Calculated properties

Compound	System	Method	Remark	Arrhenius activation energy of desorption of the gaseous product (250 °C) [eV]	Log10 of the rate constant of desorption of the gaseous product in s⁻¹ (250 °C)
amorphous HfO2 with 6.7 OH/nm²	reaction O-H* + Mo(NMe2)4 → O-Mo(NMe2)3* + HNMe2 (Mo(NMe2)4 = tetrakis(dimethylamido)molybdenum), 1.19 nm² cell, gas at 10 Pa	transition-state theory on rev-vdW-DF2//r2SCAN+rVV10	not checked against measurements; one patch of a glass that a learned potential made; the path was followed in a higher electronic state	0.61	12.2